DFT results

Calculations on a shorted capacitor of monoclinic (P21/c) HfO2 (001) between Ti-ended TiN(111) electrodes (8 cation planes thick, clamped to the polar phase's lattice, twofold axis a along the polar phase's long axis, rock-salt TiN strained to fit the film, abrupt single-domain model) with LDA on r2SCAN+rVV10 geometries (remark: the same calculation in HSE06 missed its lab check) yield an n-type Schottky barrier height Φ_Bn (mean of the two interfaces) of 0.37 eV and a mean Schottky barrier for holes at the two interfaces of 3.55 eV. With RPBE on r2SCAN+rVV10 geometries, we obtain for an MFM capacitor of tetragonal (P4mm) BaTiO3 (001) with its TiN(001) top and bottom electrodes shorted (17 cation planes thick, ending in BaO, rock-salt TiN strained to fit the film, abrupt single-domain model) (remark: the same calculation in HSE06 missed its lab check; the electrode is strained by up to 6.1%; carriers spilled into the film in r2SCAN+rVV10, so barriers and fields reflect a pinned band edge, not the interface) an n-type SBH (polarization away from the interface) of -0.47 eV, an electron Schottky barrier height with polarization pointing toward the interface of -0.01 eV, a p-type Schottky barrier with polarisation pointing away from the interface of 2.39 eV and an E_F − E_V at the interface that the polarisation points towards of 1.92 eV. Calculations on the Pt(111)/wz-Ga0.67Sc0.33N(0001)/Pt(111) heterostructure under short-circuit conditions (film: 8 cation layers, single domain, alloy ordering: zigzag minority-cation chains, electrodes: FCC Pt strained to film, interfaces: abrupt) with spin-polarized r2SCAN+rVV10 on geometries relaxed without spin (remark: the same calculation in HSE06 missed its lab check) yield an n-type SBH (polarization away from the interface) of 2.13 eV, an electron Schottky barrier height with polarization pointing toward the interface of 2.40 eV, a p-type Schottky barrier with polarisation pointing away from the interface of 1.36 eV and an E_F − E_V at the interface that the polarisation points towards of 1.09 eV. With LDA on r2SCAN+rVV10 geometries, we obtain for a shorted capacitor of wurtzite AlN (0001) between IrO2-ended SrIrO3(001) electrodes (8 cation planes thick, cubic perovskite SrIrO3 strained to fit the film, single domain) (remark: the same calculation in HSE06 missed its lab check; an electrode reconstructed; an interface reacted) an n-type SBH (polarization away from the interface) of 2.96 eV, an electron Schottky barrier height with polarization pointing toward the interface of 2.50 eV, a p-type Schottky barrier with polarisation pointing away from the interface of 1.34 eV and an E_F − E_V at the interface that the polarisation points towards of 1.81 eV. Calculations on (0001)-oriented wurtzite-type AlN between B-terminated ZrB2(0001) electrodes at zero bias (8 cation layers, AlB2-type ZrB2 pseudomorphic to the film, single ferroelectric domain, abrupt junctions) with self-consistent HSE06 on r2SCAN+rVV10 geometries (remark: the same calculation in HSE06 missed its lab check; a hybrid is unreliable in the metal) yield an n-type SBH (polarization away from the interface) of 2.38 eV, an electron Schottky barrier height with polarization pointing toward the interface of 3.72 eV, a p-type Schottky barrier with polarisation pointing away from the interface of 3.34 eV and an E_F − E_V at the interface that the polarisation points towards of 2.00 eV. Calculations on a shorted capacitor of tetragonal (P4mm) KNbO3 (001) between TiC(001) electrodes (17 cation planes thick, ending in NbO2, rock-salt TiC strained to fit the film, abrupt single-domain model) with PBEsol with a finer k-mesh on r2SCAN+rVV10 geometries (remark: the same calculation in HSE06 missed its lab check; the electrode is strained by up to 8.1%; sensitive to the k-mesh; carriers spilled into the film in r2SCAN+rVV10, so barriers and fields reflect a pinned band edge, not the interface) yield an n-type SBH (polarization away from the interface) of -0.03 eV, an electron Schottky barrier height with polarization pointing toward the interface of -0.37 eV, a p-type Schottky barrier with polarisation pointing away from the interface of 1.57 eV and an E_F − E_V at the interface that the polarisation points towards of 1.92 eV. With HSE06 band edges on the r2SCAN+rVV10 line-up, we obtain for an orthorhombic (Pca2_1) Hf0.5Zr0.5O2(001) ferroelectric capacitor with Mo(110) electrodes at zero bias (8 cation planes thick, ordered alloy, bcc Mo strained to fit the film, abrupt single-domain model, polarization counted from cubic fluorite, with 1/2 O removed for each outermost cation at its top interface, polarized toward the top interface) (remark: this method missed its lab check) an n-type SBH (polarization away from the interface) of 2.00 eV, an electron Schottky barrier height with polarization pointing toward the interface of 1.40 eV, a p-type Schottky barrier with polarisation pointing away from the interface of 3.76 eV and an E_F − E_V at the interface that the polarisation points towards of 4.37 eV. Calculations on the Au(111)/wz-Al0.67Sc0.33N(0001)/Au(111) heterostructure under short-circuit conditions (film: 8 cation layers, single domain, alloy ordering: zigzag minority-cation chains, electrodes: FCC Au strained to film, interfaces: abrupt) with HSE06 band edges on the r2SCAN+rVV10 line-up (remark: this method missed its lab check; an electrode reconstructed) yield an n-type SBH (polarization away from the interface) of 2.48 eV, an electron Schottky barrier height with polarization pointing toward the interface of 1.76 eV, a p-type Schottky barrier with polarisation pointing away from the interface of 1.50 eV and an E_F − E_V at the interface that the polarisation points towards of 2.23 eV. With RPBE on r2SCAN+rVV10 geometries, we obtain for a short-circuited RuO2(110)/P4mm-BaTiO3(001)/RuO2(110) heterostructure with O-terminated RuO2 at both interfaces (11 cation planes thick, ending in TiO2, rutile RuO2 strained to fit the film, abrupt single-domain model) (remark: the same calculation in HSE06 missed its lab check; sensitive to spin) an n-type SBH (polarization away from the interface) of 0.84 eV, an electron Schottky barrier height with polarization pointing toward the interface of 0.80 eV, a p-type Schottky barrier with polarisation pointing away from the interface of 1.03 eV and an E_F − E_V at the interface that the polarisation points towards of 1.07 eV. Calculations on the Al(111)/wz-Al0.67Sc0.33N(0001)/Al(111) heterostructure under short-circuit conditions (8 cation planes thick, ordered alloy with zigzag chains of the rarer cation, fcc Al strained to fit the film, abrupt single-domain model, with 1 N removed and 1 O added for each outermost cation at its top interface, polarized away from the top interface) with TASK on r2SCAN+rVV10 geometries (remark: the same calculation in HSE06 missed its lab check) yield an n-type SBH (polarization away from the interface) of 0.98 eV, an electron Schottky barrier height with polarization pointing toward the interface of 1.56 eV, a p-type Schottky barrier with polarisation pointing away from the interface of 3.07 eV and an E_F − E_V at the interface that the polarisation points towards of 2.49 eV. With PBEsol on r2SCAN+rVV10 geometries, we obtain for a (001)-oriented SrRuO3/P4mm-BaTiO3/SrRuO3 heterostructure with RuO2-terminated electrodes under short-circuit boundary conditions (17 cation planes thick, ending in BaO, cubic perovskite SrRuO3 strained to fit the film, abrupt single-domain model, with La in place of all the outermost cations at its top interface, polarized away from the top interface, reached by spontaneous reversal from the opposite polarity) (remark: the same calculation in HSE06 missed its lab check; sensitive to spin; a band edge is near the Fermi level in r2SCAN+rVV10, so carriers may spill into the film) an n-type SBH (polarization away from the interface) of 0.19 eV, an electron Schottky barrier height with polarization pointing toward the interface of -0.05 eV, a p-type Schottky barrier with polarisation pointing away from the interface of 1.63 eV and an E_F − E_V at the interface that the polarisation points towards of 1.87 eV. With HSE06 band edges on the r2SCAN+rVV10 line-up, we obtain for a (001)-oriented SrRuO3/P4mm-PbTiO3/SrRuO3 heterostructure with SrO-terminated electrodes under short-circuit boundary conditions (25-cation-layer film, TiO2 termination, SrRuO3 (cubic perovskite) strained to the film lattice, abrupt monodomain model) (remark: this method missed its lab check; sensitive to spin; carriers spilled into the film in r2SCAN+rVV10, so barriers and fields reflect a pinned band edge, not the interface) an n-type SBH (polarization away from the interface) of 2.21 eV, an electron Schottky barrier height with polarization pointing toward the interface of 0.15 eV, a p-type Schottky barrier with polarisation pointing away from the interface of 0.65 eV and an E_F − E_V at the interface that the polarisation points towards of 2.70 eV.